| formula | system | method | remark | isotropic ⁶⁹Ga hyperfine coupling a [MHz] | axial ⁶⁹Ga hyperfine coupling b (A∥ = a + 2b) [MHz] |
|---|---|---|---|---|---|
| gallium nitride | K dopant on a Ga site (KGa), charge 0, spin 1, about Cs symmetry, nucleus: Ga with 4 N at 1.92 to 1.94 Å, 1.94 Å from the atom with the most spin, mean of 2 alike | HSE06 | the isotropic part lacks core polarization | -45.9 | -0.69 |